| crystal | case | theory | result |
|---|---|---|---|
| gaseous Co(CH2CHCH2)(CO)3 | - | ωB97M-V//PBE0-D3(BJ) | spin multiplicity (2S + 1) of the lowest-energy spin state 1 |
| gaseous Rh(Me-amd)(cod)⁺ | cation of: (1,5-cyclooctadiene)(N,N'-dimethylacetamidinato)rhodium | ωB97M-V//ωB97X-D3(BJ) | spin multiplicity of the lowest electronic state 2 |
| gaseous TiEt2 | - | ωB97M-V//PBE0-D3(BJ) | ground-state spin multiplicity, M = 2S + 1 3 |
| gaseous Ni(EtCp)2⁺ | cation of: bis(ethylcyclopentadienyl)nickel | ωB97M-V//ωB97X-D3(BJ) | spin multiplicity of the lowest electronic state 2 |